First-principles data

formula & symmetry & case & theory & linear thermal expansivity at 300 K by molecular dynamics using an interatomic potential corrected by density functional theory [ppm/K] \\
\hline
Cs2Ag3TeBr3 & P21 & temperature: 800 & PET-MAD corrected by r2SCAN+rVV10, by classical dynamics at 300 K & 36.1 \\